* monoclinic HfO2 (P21/c), In on Hf's site next to interstitial H, in its lowest form at each charge: HSEsol (remark: the pair may not be bound; not checked against measurements) lowest eigenvalue of the elastic dipole tensor in charge state -2, with the Fermi level at the VBM (positive for lattice expansion) 3.1 eV, intermediate principal value of the force dipole tensor (elastic dipole, positive for dilation of the crystal) in the -2 charge state, EF at the valence band top 9.2 eV, largest eigenvalue of the defect force-dipole tensor at charge -2, with the Fermi level at the valence band edge (positive when the defect expands the lattice) 19.6 eV